Calculated properties

With r2SCAN, we obtain for Co1 Li2 O3 (C2/m, no. 12) a mean atomic volume of 7.9 A^3/atom.